Calculated properties

CuIrSnSe<sub>4</sub> (Imma, #74) by PBEsol -> formation enthalpy -0.35 eV per atom
LuBiO<sub>4</sub> (P2<sub>1</sub>/c, #14) by r2SCAN -> formation enthalpy -2.18 eV per atom
NiReS<sub>4</sub> (Cmmm, #65) by PBEsol -> formation enthalpy -0.20 eV per atom
Tl<sub>2</sub>Ga<sub>2</sub>S<sub>3</sub>Se (R3m, #160) by PET-OMAD-S (machine-learned potential) (remark: doubtful: it includes the strain energy of another functional's geometry) -> formation enthalpy -0.34 eV per atom
La<sub>2</sub>Mn<sub>2</sub>CGa<sub>2</sub> (C2/m, #12) by PET-OMat-S (machine-learned potential) -> formation enthalpy -0.35 eV per atom
ReCu2Zn (P4/mmm) by PBEsol -> formation enthalpy 0.13 eV per atom
Hf<sub>2</sub>VIn (P4/mmm, #123) by MACE-MPA-0 (machine-learned potential) -> formation enthalpy -0.08 eV per atom
In<sub>3</sub>Se<sub>3</sub>S (R-3m, #166) by PBEsol -> formation enthalpy -0.47 eV per atom
SO<sub>2</sub> (P2<sub>1</sub>, #4) by HSE06+D3(BJ) (remark: doubtful: it includes the strain energy of another functional's geometry) -> formation enthalpy -1.13 eV per atom
ZnHfO3 (R3c) by RPA@r2SCAN (remark: doubtful: it includes the strain energy of another functional's geometry) -> formation enthalpy -2.90 eV per atom
Sc<sub>3</sub>HfAg<sub>4</sub> (P4/mmm, #123) by r2SCAN -> formation enthalpy -0.17 eV per atom
Hf<sub>2</sub>NbB<sub>4</sub> (Immm, #71) by LDA -> formation enthalpy -0.86 eV per atom
TiFeSi (P6<sub>3</sub>/mmc, #194) by RPA@r2SCAN (remark: doubtful: it includes the strain energy of another functional's geometry) -> formation enthalpy -0.45 eV per atom
Mg<sub>2</sub>LaBiO<sub>6</sub> (R3, #146), R3-ordered, unlike-pair fraction 62% by MACE-MPA-0 (machine-learned potential) -> formation enthalpy -2.35 eV per atom
V6IrCo (I4/mmm) by r2SCAN (remark: doubtful: it includes the strain energy of another functional's geometry) -> formation enthalpy -0.28 eV per atom
TaAl2 (P6422) by AM05 (remark: doubtful: it includes the strain energy of another functional's geometry) -> formation enthalpy -0.04 eV per atom